DFT (PBE) predicts that PtPdSi (F-43m, #216) (+3% uniaxial strain along [001], other dimensions held) has an average nearest-neighbor distance of 2.510 Å, a distance from palladium to the closest atom in its first coordination shell of 2.510 Å and a longest center-to-vertex distance in the Pd coordination polyhedron of 2.510 Å.
DFT (PBEsol) gives a sheet of Hf<sub>4</sub>Se<sub>3</sub>S<sub>5</sub> (-1.2% biaxial strain in its plane) an average nearest-neighbor distance of 2.551 Å, a vertical distance between the top and bottom atoms of 3.284 Å, a distance from selenium to the closest atom in its first coordination shell of 2.643 Å and a longest center-to-vertex distance in the Se coordination polyhedron of 2.656 Å.
DFT (PBE) predicts that a sheet of FeS has an average nearest-neighbor distance of 2.180 Å, a vertical distance between the top and bottom atoms of 2.457 Å, a unit-cell parameter a of 3.601 Å and an average distance from the S site to its 4 nearest neighbors of 2.180 Å.
DFT (PBEsol) predicts that TiPdSi2 (Pmc21) (+3% biaxial strain in the (001) plane, other dimensions held) has an average nearest-neighbor distance of 2.501 Å, a distance from silicon to the closest atom in its first coordination shell of 2.494 Å and a longest center-to-vertex distance in the Si coordination polyhedron of 2.895 Å.
DFT (PBEsol) predicts that Ba<sub>2</sub>FeVO<sub>6</sub> (Pmm2, #25) (-4.5% biaxial strain in the (100) plane, other dimensions held) has an average nearest-neighbor distance of 2.038 Å, a distance from vanadium to the closest atom in its first coordination shell of 1.849 Å and a longest center-to-vertex distance in the V coordination polyhedron of 1.923 Å.
DFT (PBE) predicts that Mg<sub>2</sub>PbZnTe<sub>4</sub> (R3m, #160) (on the lattice of Mg2HgZnTe4) has an average nearest-neighbor distance of 2.746 Å and an average distance from the Pb site to its 4 nearest neighbors of 3.071 Å.
DFT (PBEsol) gives In<sub>2</sub>GaSbAs<sub>2</sub> (P3m1, #156) (+1.6% uniaxial strain along [0001], other dimensions held) an average nearest-neighbor distance of 2.632 Å, a distance from arsenic to the closest atom in its first coordination shell of 2.591 Å and a longest center-to-vertex distance in the As coordination polyhedron of 2.672 Å.
DFT (PBE) predicts that a sheet of HfSTe (+0.75% biaxial strain in its plane) has an average nearest-neighbor distance of 2.688 Å, a vertical distance between the top and bottom atoms of 3.365 Å, a distance from hafnium to the closest atom in its first coordination shell of 2.563 Å and a longest center-to-vertex distance in the Hf coordination polyhedron of 2.563 Å.
DFT (PBEsol) gives MgCdCu<sub>2</sub>O<sub>4</sub> (Pm, #6) (+2.4% shear strain between [010] and [100]) an average nearest-neighbor distance of 1.968 Å, a distance from magnesium to the closest atom in its first coordination shell of 1.973 Å and a longest center-to-vertex distance in the Mg coordination polyhedron of 1.995 Å.
DFT (PBE) predicts that V<sub>6</sub>GeSi (Pm-3, #200) (+1% uniaxial strain along [001], other dimensions held) has an average nearest-neighbor distance of 2.396 Å, a distance from vanadium to the closest atom in its first coordination shell of 2.287 Å and a longest center-to-vertex distance in the V coordination polyhedron of 2.925 Å.
DFT (PBEsol) gives an ultrathin sheet of Mo4SSeTe6 (under an in-plane biaxial strain of -3%) an average nearest-neighbor distance of 2.597 Å, a vertical distance between the top and bottom atoms of 11.07 Å, a distance from tellurium to the closest atom in its first coordination shell of 2.677 Å and a longest center-to-vertex distance in the Te coordination polyhedron of 2.777 Å.
DFT (PBE) gives MgZn4S3Se2 (R3m) (+2.4% uniaxial strain along [1-100], other dimensions held) an average nearest-neighbor distance of 2.420 Å, a distance from sulfur to the closest atom in its first coordination shell of 2.366 Å and a longest center-to-vertex distance in the S coordination polyhedron of 2.483 Å.